DFT results

crystal & symmetry & system & method & result \\
\hline
ScIr$_{2}$Al$_{2}$ & P4/mbm, No. 127 & - & DFT-r2SCAN & interband part of Im ε(ω) at a photon energy of 0.5 eV 65; interband part of Im ε(ω) at a photon energy of 0.75 eV 46; interband part of Im ε(ω) at a photon energy of 1 eV 32; interband part of Im ε(ω) at a photon energy of 1.25 eV 23; interband part of Im ε(ω) at a photon energy of 1.5 eV 20; interband part of Im ε(ω) at a photon energy of 2 eV 14 \\
Sc$_{3}$Ru$_{4}$In & R$\bar{3}$m, No. 166 & 99Ru nuclear gamma resonance (NGR) spectrum & DFT-r2SCAN & average Mössbauer isomer shift (IS) referenced to ruthenium metal -0.32 mm/s \\
Li$_{3}$MnAsO$_{6}$ & C2, No. 5 & - & r²SCAN+U & hole effective mass at 12° from the normal to the ab plane 6.2 m_e; m$_{h}$* along b 8.8 m_e; hole effective mass at 12° from the a axis 22 m_e \\
Pb$_{4}$VSb$_{3}$O$_{13}$ & Cm, No. 8 & - & r²SCAN+U & minimum Sb–O interatomic distance 1.94 Å; minimum V–O interatomic distance 2.01 Å; minimum Pb–O interatomic distance 2.27 Å \\